When an interstitial F atom in 4H-silicon carbide (polytype 4H, total charge Q = +1, local symmetry Cs) is calculated with HSE06 at r2SCAN's lattice, the F-C bond distance at the defect site is 1.463 angstrom. We ran r2SCAN+rVV10 on an F atom (bonded to C; one of 2 alike) of intact adsorbed CF2 on clean NiSi(010) (Pnma setting, b the shortest axis) (adsorption density 0.89 nm⁻²) (remark: the thin slab distorts; the surface is metastable, as it has a lower form; at best metastable, as a reacted form is lower; a bond of the surface opens) and found that its interatomic distance between bonded F and C atoms is 1.35 angstrom and its height relative to the topmost heavy atom of the surface before adsorption is 2.4 angstrom. When an F atom (in C2F3O2; bonded to C; one of 3 alike) of reacted CF3COOH (split into C2F3O2 (on Hf) and H (on O)) on hydroxylated monoclinic HfO2(-111), with 2.3 terminal OH and 2.3 bridging OH per nm² (coverage 0.76 per nm²) is calculated with r2SCAN+rVV10 (remark: other products may be lower), the interatomic distance between bonded F and C atoms is 1.33 angstrom and the height relative to the topmost heavy atom of the surface before adsorption is 2.9 angstrom. We ran r2SCAN+rVV10 on an F atom (in CF2O; bonded to C; one of 2 alike) of reacted COF2 (turned into CHF2O2 (with OH from the slab, on Si)) on OH-terminated α-cristobalite SiO2(101) bearing 4.9 single Si–OH groups per square nanometer (adsorption density 0.61 nm⁻²) (remark: other products may be lower) and found that its interatomic distance between bonded F and C atoms is 1.36 angstrom and its height relative to the topmost heavy atom of the surface before adsorption is 1.1 angstrom. When an F atom (bonded to C, and to Ti of the surface) of intact adsorbed hexafluoroacetylacetone (enol) on clean (001) face of TiSi2 in the C54 structure (adsorption density 0.64 nm⁻²) is calculated with r2SCAN+rVV10 (remark: the thin slab distorts; the surface is metastable, as it has a lower form), the interatomic distance between bonded F and C atoms is 1.41 angstrom, the d(F–Ti_surf) is 2.26 angstrom and the height relative to the topmost heavy atom of the surface before adsorption is 2.1 angstrom. When an F atom (bonded to C; one of 2 alike) of intact adsorbed CF2 on bare (110) face of RuAl (adsorption density 1.00 nm⁻²) is calculated with r2SCAN+rVV10 (remark: at best metastable, as a reacted form is lower), the interatomic distance between bonded F and C atoms is 1.39 angstrom and the height relative to the topmost heavy atom of the surface before adsorption is 2.4 angstrom. When an F atom (bonded to C, and to Ru of the surface) of intact adsorbed CF2 on uncovered (0001) face of ruthenium (adsorption density 0.99 nm⁻²) is calculated with r2SCAN+rVV10, the interatomic distance between bonded F and C atoms is 1.43 angstrom, the d(F–Ru_surf) is 2.38 angstrom and the height relative to the topmost heavy atom of the surface before adsorption is 2.2 angstrom. When an F atom (in CF; bonded to C) of reacted CF2 (split into CF (on Mo) and F (on Mo)) on uncovered (110) face of molybdenum (adsorption density 0.89 nm⁻²) is calculated with r2SCAN+rVV10 (remark: other products may be lower), the interatomic distance between bonded F and C atoms is 1.36 angstrom and the height relative to the topmost heavy atom of the surface before adsorption is 2.7 angstrom.